r²SCAN+rVV10//rev-vdW-DF2 run on reaction (Cp)* → CHCHCHCHCH* on Si-terminated TaSi2(10-12) (remark: the same calculation in rev-vdW-DF2 missed its lab check) finished: energy barrier for the surface reaction from the adsorbed initial state = 1.10 eV
harmonic transition-state theory on optB88-vdW//rev-vdW-DF2 run on the reaction Ta(NH)Cl5* → Ta(HCl)NCl4* on N-terminated ε-TaN(10-11) (remark: the same calculation in rev-vdW-DF2 missed its lab check on barriers; the path may rise further; only an estimate, as no saddle converged) finished: log10 k_f(200 °C) in s⁻¹ = 4.4, log10 k_f(300 °C) in s⁻¹ = 6.4, log10 k_f(400 °C) in s⁻¹ = 7.9, log10(k_−1/s⁻¹), reverse step, T = 300 °C = 13.1
r²SCAN run on O₂ interstitial in melt-quenched amorphous InGaZnO₄ (quench rate: 3 K/ps), charge q = 0, triplet-state O₂, no bonds from either O to metal cations (remark: a learned potential made the glass) finished: bond length d(O-O) = 1.213 Å, harmonic frequency of the defect's highest localized mode with the host clamped = 1522 cm-1, mean Bader charge on those oxygen atoms = -0.07 e
r²SCAN+rVV10 run on atomic F adsorbed on 4H-SiC(0001), with one H on each top Si atom, coverage 1.02 per nm² (remark: at best metastable, as a reacted form is lower in r2SCAN+rVV10; a bond of the surface opens) finished: shortest bond from adsorbate F to surface Si = 1.63 Å
r²SCAN run on B20 PtAl (P2₁3) (remark: not checked against measurements) finished: areal ballistic conductance for transport normal to the (001) plane = 0.203 ×10¹⁵ S/m², areal ballistic conductance for transport normal to the (110) plane = 0.198 ×10¹⁵ S/m², areal ballistic conductance for transport normal to the (111) plane = 0.203 ×10¹⁵ S/m², ballistic conductance per area, mean over all planes = 0.201 ×10¹⁵ S/m²
r²SCAN+rVV10 run on surface-hydroxylated m-HfO₂(-111) (2.3 OH_t and 2.3 OH_br per nm²), Xe atom (bonded to 2 F) of intact adsorbed XeF2, areal coverage of 0.76 per square nanometer (remark: at best metastable, as a reacted form is lower) finished: distance from Xe to its nearest bonded F neighbour = 1.97 Å, maximum Xe–F bond length = 2.08 Å, height above the topmost non-hydrogen atom of the adsorbate-free surface = 1.6 Å
ωB97X-D3(BJ) run on gaseous NbMe3⁺, doublet, cation of: trimethylniobium finished: ZPE = 2.780 eV
transition-state theory on r²SCAN+rVV10 (no better than guessing on published processes) run on clean Cu(111) vs. amorphous SiO₂ with 4.1 OH/nm², initial uptake of HfCl4 after the inhibitor 1,2,4-triazole (100 Pa; a full layer wherever it stays), p_precursor = 10 Pa (remark: this method missed its lab check on sticking probabilities; first steps on ideal surfaces, not a film's selectivity; one patch of a glass that a learned potential made; the slab has a lower form; this approach missed its lab check on selectivity; uptake on Cu(111) is rough) finished: log10 of the uptake selectivity for Cu(111) over SiO₂ (ratio of rates) at 150 °C = 0.0, log10 of the uptake selectivity for Cu(111) over SiO₂ (ratio of rates) at 250 °C = 0.0
r²SCAN run on amorphous indium gallium zinc oxide with an atomic ratio of In:Ga:Zn = 5:1:6, Zn atom (bonded to 4 O; 2.97 Å from the defect) at interstitial H (charge +1; as a hydroxyl; nearest metals Zn at 2.4 Å, Zn at 2.6 Å, In at 2.7 Å, In at 2.9 Å and Zn at 3.0 Å) (remark: such values missed their lab check; a learned potential made the glass) finished: C_Q(⁶⁷Zn) = 31.0 MHz, electric field gradient asymmetry parameter = 0.29
RPBE run on a 2-atom W cluster on bare TiN(100), lowest form found, unreacted with the surface (remark: the same calculation in r2SCAN+rVV10 missed its lab check) finished: E_b/n relative to isolated adatoms (positive = attractive) = 1.42 eV, E_detach (one atom to an isolated adatom) = 2.84 eV, formation energy per atom with respect to bulk metal = 3.46 eV, per-atom atomisation energy of the adsorbed cluster into gas-phase atoms, leaving the clean slab = 4.20 eV
ωB97M-V//ωB97X-D3(BJ) run on gaseous AlPhCl, name: chloro(phenyl)aluminium (remark: not checked against measurements) finished: IE_v = 7.58 eV, adiabatic ionization energy = 6.68 eV, vertical electron affinity = 1.38 eV, electron affinity E(optimized neutral) − E(optimized anion) = 1.87 eV, vertical detachment energy (VDE) of the anion = 2.24 eV
HSE06 ΔSCF on r²SCAN+rVV10 geometries run on (0001)-oriented wurtzite-phase ZnO, surface-hydroxylated to 5.6 bridging OH groups/nm², surface O atom (bonded to Zn, and to Hf of the adsorbate; accepting an H bond from O; 0.5 Å above the adsorbate-free surface's top heavy atom) beside the adsorbed product of the step O-H* + Hf(NMe2)4 → O-Hf(NMe2)3* + HNMe2, areal coverage of 0.92 per square nanometer (remark: its lab check passed, but had no case like this; the slab has an unscreened polarization field; the slab's own field lowers the top's lines by roughly 0.2 eV against the substrate's; the product may have lower forms) finished: O 1s BE (vs. E_vac of the adsorbate-free surface, one-point calibration to experiment) = 532.36 eV, oxygen 1s core-electron binding energy shift (ΔCEBE) from the same level in the substrate = -0.76 eV
DD-RSH-CAM run on alpha-As₂Se₃, Sn_As, 4e position, CN = 3 (Se), average neighbour distance 2.42 Å (remark: this method missed its lab check) finished: highest stable charge state = 1 e, lowest stable charge state = -1 e
ωB97M-V/C-PCM//B3LYP-D4 with no outer waters and a literature proton hydration energy run on formation of the [Si(C₆H₄O₂)(OH)₃]⁻ anion by H⁺ release from aqueous [Si(C₆H₅O₂)(OH)₃], ligand, in any protonation state: catecholate (remark: the same calculation in ωB97M-V/SMD missed its lab check) finished: pK_a at 25 °C = 4.0
binary-encounter-Bethe (BEB) theory on Hartree-Fock orbitals with an ωB97M-V threshold run on gaseous IrCp2, name: bis(cyclopentadienyl)iridium (remark: not checked against measurements; Hartree-Fock's electronic state may differ from DFT's) finished: σ_ion (total, electron impact, 50 eV) = 27.6 Å², σ_ion (total, electron impact, 70 eV) = 28.9 Å², σ_ion (total, electron impact, 100 eV) = 28.0 Å², σ_ion (total, electron impact, 200 eV) = 22.1 Å², σ_ion (total, electron impact, 500 eV) = 13.0 Å², σ_ion (total, electron impact, 1000 eV) = 7.86 Å²
r²SCAN+rVV10 run on vacancy-compensated Tb-doped Pca2₁ Hf₀.₅Zr₀.₅O₂, Tb on 12.5% of cation sites and vacancies on 3.12% of O sites, σ = 0, single SQS configuration, Hf₁₄Zr₁₄Tb₄O₆₂ finished: ECN(O) = 3.3, mean bond length of oxygen atoms = 2.145 Å